Crystal & Space group & expt. & Functional & Remark & Result \\
\hline
Si clathrate VIII & - & Si (Fd-3m): electronic permittivity 11.9 (300 K), refractive index 3.5 (at 1300 nm) & r2SCAN & - & electronic permittivity 10.9; ionic permittivity 0.07; refractive index 3.30; birefringence 0.000; reflectance below the gap 0.286; electronic polarisability 4.05 Å³ per formula unit \\
Nd4O4Se3 & Amm2, no. 38 & - & r2SCAN & - & electronic permittivity 7.30; ionic permittivity 13.8; refractive index 2.70; birefringence 1.171; reflectance below the gap 0.211; electronic polarisability 35.7 Å³ per formula unit \\
InAlTeO6 & P-31c, no. 163 & - & HSE06 & - & electronic permittivity 3.62; refractive index 1.90; birefringence 0.064; reflectance below the gap 0.097; electronic polarisability 11.1 Å³ per formula unit \\
MgTi2O5 & C2/c, no. 15 & MgTi2O5 (Cmcm): refractive index 2.23 (at 589 nm, greatest principal value) & HSE06 & - & electronic permittivity 4.67; refractive index 2.16; birefringence 0.170; reflectance below the gap 0.135; electronic polarisability 11.0 Å³ per formula unit \\
Sr6N2Te3 & R-3c & - & r2SCAN and r2SCAN+rVV10 & - & electronic permittivity 5.78; ionic permittivity 8.04; refractive index 2.41; birefringence 0.032; reflectance below the gap 0.170; electronic polarisability 46.8 Å³ per formula unit \\
Ca2Nb3O8 & C2/m, no. 12 & - & PBEsol+U & - & electronic permittivity 5.31; ionic permittivity 13.7; refractive index 2.30; birefringence 0.636; reflectance below the gap 0.156; electronic polarisability 24.3 Å³ per formula unit \\
Sr5Ta4O15 & P-3m1, no. 164 & - & HSE06 & - & electronic permittivity 4.00; refractive index 2.00; birefringence 0.087; reflectance below the gap 0.111; electronic polarisability 38.2 Å³ per formula unit \\
SnGeSiO6 & P312 & - & HSE06 & - & electronic permittivity 3.72; refractive index 1.93; birefringence 0.035; reflectance below the gap 0.101; electronic polarisability 9.80 Å³ per formula unit \\
Ba2MoF8 & C2/m, no. 12 & - & r2SCAN+U and HSE06 & has imaginary modes & electronic permittivity 2.21; refractive index 1.49; birefringence 0.055; reflectance below the gap 0.038; electronic polarisability 13.8 Å³ per formula unit; highest polar longitudinal frequency 654 cm-1 \\
SrCuScTe2Se & Cmcm, no. 63 & - & r2SCAN and r2SCAN+rVV10 & - & electronic permittivity 9.46; ionic permittivity 9.98; refractive index 3.08; birefringence 0.265; reflectance below the gap 0.259; electronic polarisability 27.0 Å³ per formula unit \\
NbSiO4 & I4_1/amd, no. 141 & - & r2SCAN and HSE06 & - & electronic permittivity 4.11; ionic permittivity 6.11; refractive index 2.03; birefringence 0.111; reflectance below the gap 0.115; electronic polarisability 7.78 Å³ per formula unit \\
TlSbF6 & R-3m, no. 166 & - & HSE06 & - & electronic permittivity 2.30; refractive index 1.52; birefringence 0.020; reflectance below the gap 0.042; electronic polarisability 9.68 Å³ per formula unit \\
InAlAs2 & R3m, no. 160 & - & HSE06 & - & electronic permittivity 9.48; refractive index 3.08; birefringence 0.025; reflectance below the gap 0.260; electronic polarisability 17.8 Å³ per formula unit \\
Er3O2F5 & Pnma, no. 62 & - & HSE06 & - & electronic permittivity 2.81; refractive index 1.68; birefringence 0.045; reflectance below the gap 0.064; electronic polarisability 11.1 Å³ per formula unit \\
BaMn3(P2O7)2 & P21/c & - & HSE06 & - & electronic permittivity 2.78; refractive index 1.67; birefringence 0.027; reflectance below the gap 0.063; electronic polarisability 25.0 Å³ per formula unit \\
TlV5S8 & Cm & - & HSE06 & - & electronic permittivity 10.5; refractive index 3.24; birefringence 0.468; reflectance below the gap 0.280; electronic polarisability 46.6 Å³ per formula unit \\